Computed values

alpha-Al2O3, defect pair of carbon replacing aluminum and zinc replacing aluminum, charge +2, spin 1, about C1 symmetry, nucleus: Al with 6 O at 1.79 to 2.00 Å, 3.32 Å from the atom with the most spin | PBEsol on HSE06 geometries (remark: the isotropic part lacks core polarization) | ²⁷Al isotropic hyperfine coupling constant: -11.1 MHz | ²⁷Al anisotropic hyperfine constant b (A∥ = a + 2b): 0.41 MHz